Simulation summary

Compound & Case & Functional & Remark & Quadrupole coupling C_Q of ¹⁷O [MHz] \\
\hline
amorphous InGaZnO$_4$ generated with a cooling rate of 270 K/ps & O atom (bonded to 1 In, 1 Ga and 2 Zn; 3.72 Å from the defect) at interstitial H (charge -1; as a hydroxyl; nearest metals Ga at 2.5 Å, Ga at 2.6 Å, Zn at 2.6 Å, In at 2.7 Å and Ga at 2.8 Å) & HSE06 on r2SCAN geometries & such values missed their lab check; a learned potential made the glass; it may ionize in a larger cell; metals trap two of the electrons, and in HSE06 such forms are almost never as stable as charge +1; includes a lasting rearrangement of the glass & -4.01 \\